First-principles data

## LiCuGa2O4 (Pc), no spin
DFT-HSE06 results
computed band gap Eg: 1.62 eV

## cubic BaSnO3 (Pm-3m)
B3LYP results
computed smallest valence-to-conduction band separation at the same k-point: 2.81 eV
calculated density: 6.98 g/cm³
energy relative to competing phases: -9 meV per atom
measured: smallest direct gap = 3.5 eV (cubic perovskite, approximate), density = 7.24 g/cm³ (cubic, 298 K)